According to DFT-r2SCAN, an In atom (bonded to 6 O; 2.65 Å from the defect) at interstitial H (charge +1; as a hydroxyl; nearest metals Zn at 2.6 Å, In at 2.6 Å, In at 2.7 Å, Ga at 3.3 Å and Ga at 3.6 Å) in underdense amorphous InGaZnO4 of density 4.75 g/cm³ (remark: such values missed their lab check, which had only other elements; a learned potential made the glass; includes a lasting rearrangement of the glass) has a ¹¹⁵In nuclear quadrupole coupling constant (C_Q) of -147 MHz and an electric-field-gradient (EFG) asymmetry η of 0.81.